Simulation summary

GeAsS (Pnna) was studied in r2SCAN+rVV10, where its elastic constant (C11) equals 74.5 GPa, its elastic constant (C12) equals 41.3 GPa, its elastic constant (C13) equals 13.3 GPa, its elastic constant (C22) equals 80.3 GPa, its elastic constant (C23) equals 12.4 GPa and its elastic constant (C33) equals 24.9 GPa.
Within r²SCAN, V12Zn3Si (No. 47) is found to have a mean Bader charge (V) of 0.40 e, a mean Bader charge (Zn) of -1.11 e and a mean Bader charge (Si) of -1.50 e.